Calculated properties

B2 CoFe in Pm-3m, no. 221 by r2SCAN meta-GGA → DOS near E_F (about ±0.2 eV) 0.379 states/eV per atom, Fermi velocity averaged over the Fermi surface 6.260 10⁵ m/s, spin polarisation in the vicinity of the Fermi level -31.47 %, maximum local spin moment 2.978 μB; vs experimental value: ordered moment 3.05 μB (ordered CsCl type, for Fe, approximate)
rhodium metal(0 0 1), 17.2-Å-thick slab by DFT (PBE) → DOS near E_F (about ±0.2 eV) 1.487 states/eV per atom